Calculated properties

With PET-MAD-S 1.6+D3(BJ) (machine-learned potential), we obtain for ordered GaTe0.5Se0.5 (space group P-6m2) a bulk modulus of 26 GPa.

Calculations on ZnS (space group P3m1) with DFT-PBEsol yield a calculated smallest direct gap of 2.100 eV. As measured, ZnS (sphalerite, F-43m) has a band gap of 3.6 eV.

Calculations on ordered CuIn0.5Al0.5O2 (space group P2/m) (-2.4% biaxial strain in the (001) plane) with GW (G0W0@PBE) yield a calculated smallest direct gap of 2.221 eV.

With rev-vdW-DF2, we obtain for a sheet of thallium iodide (+3% biaxial strain in its plane) a calculated smallest direct gap of 2.778 eV.

Calculations on AlB2N3 (space group Cmcm) with HSE06@PBE yield a calculated band gap of 4.74 eV.

Calculations on Sn2S2SeTe (space group P3m1) with revPBE+D3(BJ) yield a density of states within about 0.4 eV of the Fermi level of 0.260 states/eV per atom.

Calculations on LuLaPCl (space group R3m) (on the lattice of LuYPCl) with LAK yield a density of states within about 0.2 eV of the Fermi level of 0.392 states/eV per atom and a mean Fermi velocity of 5.832 10⁵ m/s.

With PBE+D3(BJ), we obtain for VTi2Se3Te3 (space group P3m1) an energy of formation of -0.77 eV/atom.

Calculations on Zr2ScKO6 (space group Amm2) with MACE-MPA-0 (machine-learned potential) yield a volume of 14.8 Å³/atom.

With DFT-r2SCAN, we obtain for Cu4Ag (space group C2/m) (+2% biaxial strain in the (100) plane) a volume of 12.8 Å³/atom.

Calculations on a sheet of MoNbSe3Te with PET-OMat-S (machine-learned potential) yield an energy of formation of -0.66 eV/atom.

Calculations on AlHf (space group P4/mmm) (on the lattice of TiAl) with PBEsol+SOC yield a density of states within about 0.2 eV of the Fermi level of 0.698 states/eV per atom and a mean Fermi velocity of 5.466 10⁵ m/s.